indium bismuth sulfide (InBiS₂) (space group #166) | MACE-MPA-0 (machine-learned potential) | lowest zone-centre optic mode frequency (negative when imaginary): 37.96 1/cm
scandium gold gallium germanide (Sc₃AuGa₃Ge₂) (space group #189) | HSE | lowest zone-centre optic mode frequency (negative when imaginary): 22.02 1/cm
ordered Cs₁.₅K₀.₅AgAs (space group #6) | PET-MAD-S 1.6+D3(BJ) (machine-learned potential) | lowest zone-centre optic mode frequency (negative when imaginary): 47.54 1/cm
wolframite-type MgMoO4 (space group P2/c) | PET-MAD-S 1.6 (machine-learned potential) | lowest zone-centre optic mode frequency (negative when imaginary): 100.8 1/cm